CeCoSnH2 in P63/mmc was studied in r2SCAN, where its H-site V_zz equals 0.75 ×10²¹ V/m², its η of the EFG at H equals 0.01, its H quadrupolar coupling constant C_Q (absolute value) equals 0.052 MHz and its highest-frequency H NQR line equals 0.039 MHz.
Within r2SCAN, AlScCaSiO₆ in C2 is found to have an Al-site V_zz of -2.51 ×10²¹ V/m², a η of the EFG at Al of 0.43, an Al quadrupolar coupling constant C_Q (absolute value) of 8.89 MHz, a highest-frequency Al NQR line of 2.58 MHz, a Si-site V_zz of -1.75 ×10²¹ V/m² and a η of the EFG at Si of 0.39.
Within r2SCAN+rVV10, OsRb₂O₂Cl₄ in I4/mmm is found to have a Rb-site V_zz of -1.80 ×10²¹ V/m², a η of the EFG at Rb of 0.00, a Rb quadrupolar coupling constant C_Q (absolute value) of 5.80 MHz, a highest-frequency Rb NQR line of 2.90 MHz, an O-site V_zz of -9.11 ×10²¹ V/m² and a η of the EFG at O of 0.00.
ordered CaMg₀.₅Zn₁.₅Al₂ in P-4m2 was studied in r2SCAN, where its Ca-site V_zz equals 1.25 ×10²¹ V/m², its η of the EFG at Ca equals 0.47, its Ca quadrupolar coupling constant C_Q (absolute value) equals 1.23 MHz, its highest-frequency Ca NQR line equals 0.258 MHz, its Mg-site V_zz equals -0.97 ×10²¹ V/m² and its η of the EFG at Mg equals 0.00.
TaCr₃Na₃Se₈ in R-3m was studied in r2SCAN, where its Na-site V_zz equals -0.31 ×10²¹ V/m², its η of the EFG at Na equals 0.43, its Na quadrupolar coupling constant C_Q (absolute value) equals 0.778 MHz, its highest-frequency Na NQR line equals 0.401 MHz, its Cr-site V_zz equals -2.18 ×10²¹ V/m² and its η of the EFG at Cr equals 0.11.
Within r2SCAN, PtCo₃N in Pm-3m is found to have a Co-site V_zz of 1.41 ×10²¹ V/m², a η of the EFG at Co of 0.00, a Co quadrupolar coupling constant C_Q (absolute value) of 14.4 MHz, a highest-frequency Co NQR line of 3.08 MHz, a Pt-site V_zz of 0.00 ×10²¹ V/m² and a N-site V_zz of 0.00 ×10²¹ V/m².
Li4Mn3HfS8 in R-3m was studied in r2SCAN, where its Mn-site V_zz equals -0.97 ×10²¹ V/m², its η of the EFG at Mn equals 0.28, its Mn quadrupolar coupling constant C_Q (absolute value) equals 7.76 MHz, its highest-frequency Mn NQR line equals 2.29 MHz, its Hf-site V_zz equals -8.54 ×10²¹ V/m² and its η of the EFG at Hf equals 0.12.
Pt₅BaGe₂ in Immm was studied in r2SCAN, where its Ba-site V_zz equals 3.34 ×10²¹ V/m², its η of the EFG at Ba equals 0.64, its Ba quadrupolar coupling constant C_Q (absolute value) equals 19.1 MHz, its highest-frequency Ba NQR line equals 10.2 MHz, its Ge-site V_zz equals 9.38 ×10²¹ V/m² and its η of the EFG at Ge equals 0.08.
Within r2SCAN, AgMgCa₂ in Amm2 is found to have a Mg-site V_zz of 0.89 ×10²¹ V/m², a η of the EFG at Mg of 0.29, a Mg quadrupolar coupling constant C_Q (absolute value) of 4.27 MHz, a highest-frequency Mg NQR line of 1.26 MHz, an Ag-site V_zz of 4.03 ×10²¹ V/m² and a η of the EFG at Ag of 0.33.
Within r2SCAN, ordered AgSe₀.₅S₁.₅ in Cc is found to have a Se-site V_zz of -26.7 ×10²¹ V/m² and a η of the EFG at Se of 0.07.
Within r2SCAN, Ba2LaTaO6 in Fm-3m is found to have a Ba-site V_zz of 0.00 ×10²¹ V/m², a La-site V_zz of 0.00 ×10²¹ V/m², a Ta-site V_zz of 0.00 ×10²¹ V/m², an O-site V_zz of -2.07 ×10²¹ V/m², a η of the EFG at O of 0.00 and an O quadrupolar coupling constant C_Q (absolute value) of 1.28 MHz.
AlFe₁₄Si in P4/mmm was studied in r2SCAN, where its Al-site V_zz equals 0.19 ×10²¹ V/m², its η of the EFG at Al equals 0.00, its Al quadrupolar coupling constant C_Q (absolute value) equals 0.669 MHz, its highest-frequency Al NQR line equals 0.201 MHz, its Si-site V_zz equals 0.28 ×10²¹ V/m² and its η of the EFG at Si equals 0.00.
Within r2SCAN, SrYZn10 in Pmmm is found to have a Sr-site V_zz of 1.58 ×10²¹ V/m², a η of the EFG at Sr of 0.72, a Sr quadrupolar coupling constant C_Q (absolute value) of 11.6 MHz, a highest-frequency Sr NQR line of 1.85 MHz, an Y-site V_zz of -1.63 ×10²¹ V/m² and a η of the EFG at Y of 0.97.
Ag2ZnIn in P4mm was studied in r2SCAN, where its Zn-site V_zz equals -2.30 ×10²¹ V/m², its η of the EFG at Zn equals 0.00, its Zn quadrupolar coupling constant C_Q (absolute value) equals 6.79 MHz, its highest-frequency Zn NQR line equals 2.04 MHz, its In-site V_zz equals -8.82 ×10²¹ V/m² and its η of the EFG at In equals 0.00.
Na2Ti6O13 in C2/m was studied in r2SCAN, where its Na-site V_zz equals 1.16 ×10²¹ V/m², its η of the EFG at Na equals 0.70, its Na quadrupolar coupling constant C_Q (absolute value) equals 2.91 MHz and its highest-frequency Na NQR line equals 1.57 MHz.
Within r2SCAN+U, CrYO₄ in I4₁22 is found to have an Y-site V_zz of 2.57 ×10²¹ V/m², a η of the EFG at Y of 0.62, a Cr-site V_zz of 10.6 ×10²¹ V/m², a η of the EFG at Cr of 0.30, a Cr quadrupolar coupling constant C_Q (absolute value) of 38.6 MHz and a highest-frequency Cr NQR line of 19.6 MHz.
Within r2SCAN, NiKIO₆ in P312 is found to have an O-site V_zz of -14.1 ×10²¹ V/m², a η of the EFG at O of 0.71, an O quadrupolar coupling constant C_Q (absolute value) of 8.73 MHz and a highest-frequency O NQR line of 2.42 MHz.
ScNa₂RbBr₆ in R3 was studied in r2SCAN+rVV10, where its Rb-site V_zz equals 2.29 ×10²¹ V/m², its η of the EFG at Rb equals 0.00, its Rb quadrupolar coupling constant C_Q (absolute value) equals 7.40 MHz, its highest-frequency Rb NQR line equals 3.70 MHz, its Sc-site V_zz equals -0.38 ×10²¹ V/m² and its η of the EFG at Sc equals 0.00.
CoFeHf₂ in P4/mmm was studied in r2SCAN, where its Co-site V_zz equals 1.16 ×10²¹ V/m², its η of the EFG at Co equals 0.00, its Co quadrupolar coupling constant C_Q (absolute value) equals 11.8 MHz and its highest-frequency Co NQR line equals 2.52 MHz.
Within r2SCAN, YLa₃ in I4/mmm is found to have an Y-site V_zz of -1.39 ×10²¹ V/m² and a η of the EFG at Y of 0.00.
Ga₆Zr₂Sc in P6/mmm was studied in r2SCAN, where its Sc-site V_zz equals -0.57 ×10²¹ V/m², its η of the EFG at Sc equals 0.00, its Sc quadrupolar coupling constant C_Q (absolute value) equals 3.05 MHz, its highest-frequency Sc NQR line equals 0.654 MHz, its Zr-site V_zz equals -1.72 ×10²¹ V/m² and its η of the EFG at Zr equals 0.00.
CuLa₂ in Cmcm was studied in r2SCAN, where its Cu-site V_zz equals -2.10 ×10²¹ V/m², its η of the EFG at Cu equals 0.12, its Cu quadrupolar coupling constant C_Q (absolute value) equals 11.2 MHz and its highest-frequency Cu NQR line equals 5.60 MHz.
Within r2SCAN+U, K2NaCoF6 in Immm is found to have a K-site V_zz of -0.24 ×10²¹ V/m², a η of the EFG at K of 0.61, a K quadrupolar coupling constant C_Q (absolute value) of 0.357 MHz, a highest-frequency K NQR line of 0.189 MHz, a Na-site V_zz of -0.117 ×10²¹ V/m² and a η of the EFG at Na of 0.14.
Within r2SCAN+rVV10, ThY₃Cs₃Te₈ in R-3m is found to have a Cs-site V_zz of -8.96 ×10²¹ V/m², a η of the EFG at Cs of 0.59, a Cs quadrupolar coupling constant C_Q (absolute value) of 0.743 MHz, a highest-frequency Cs NQR line of 0.153 MHz, an Y-site V_zz of -0.26 ×10²¹ V/m² and a η of the EFG at Y of 0.86.
Within r2SCAN+rVV10, CrTeS₄ in P2/m is found to have a Cr-site V_zz of 0.94 ×10²¹ V/m², a η of the EFG at Cr of 0.04, a Cr quadrupolar coupling constant C_Q (absolute value) of 3.42 MHz, a highest-frequency Cr NQR line of 1.71 MHz, a Te-site V_zz of -5.78 ×10²¹ V/m² and a η of the EFG at Te of 0.79.
Al₂Na₂Se₃ in C2/m was studied in r2SCAN, where its Al-site V_zz equals -3.59 ×10²¹ V/m², its η of the EFG at Al equals 0.03, its Al quadrupolar coupling constant C_Q (absolute value) equals 12.7 MHz and its highest-frequency Al NQR line equals 3.82 MHz.
GaGeV₈S₁₆ in P-4m2 was studied in r2SCAN, where its Ga-site V_zz equals 0.47 ×10²¹ V/m², its η of the EFG at Ga equals 0.57, its Ga quadrupolar coupling constant C_Q (absolute value) equals 1.95 MHz, its highest-frequency Ga NQR line equals 1.02 MHz, its Ge-site V_zz equals -0.53 ×10²¹ V/m² and its η of the EFG at Ge equals 0.81.
Cu3Sb(PO4)4 in Pm was studied in r2SCAN, where its Sb-site V_zz equals 12.3 ×10²¹ V/m², its η of the EFG at Sb equals 0.25, its Sb quadrupolar coupling constant C_Q (absolute value) equals 161 MHz and its highest-frequency Sb NQR line equals 47.8 MHz.
Rb₂CdC₂O₆ in R-3m was studied in r2SCAN, where its Rb-site V_zz equals 4.93 ×10²¹ V/m², its η of the EFG at Rb equals 0.00, its Rb quadrupolar coupling constant C_Q (absolute value) equals 15.9 MHz, its highest-frequency Rb NQR line equals 7.96 MHz, its Cd-site V_zz equals 3.09 ×10²¹ V/m² and its η of the EFG at Cd equals 0.00.
In₂ZnAg in Amm2 was studied in r2SCAN, where its Ag-site V_zz equals 4.98 ×10²¹ V/m², its η of the EFG at Ag equals 0.26, its Zn-site V_zz equals 3.94 ×10²¹ V/m², its η of the EFG at Zn equals 0.06, its Zn quadrupolar coupling constant C_Q (absolute value) equals 11.6 MHz and its highest-frequency Zn NQR line equals 3.48 MHz.
Within r2SCAN+U, ZrCrF₆ in I4/mmm is found to have a Cr-site V_zz of -8.83 ×10²¹ V/m², a η of the EFG at Cr of 0.00, a Cr quadrupolar coupling constant C_Q (absolute value) of 32.0 MHz, a highest-frequency Cr NQR line of 16.0 MHz, a Zr-site V_zz of -7.25 ×10²¹ V/m² and a η of the EFG at Zr of 0.00.
Within r2SCAN, Ca2AgIn5 in Cmcm is found to have an Ag-site V_zz of 8.67 ×10²¹ V/m² and a η of the EFG at Ag of 0.06.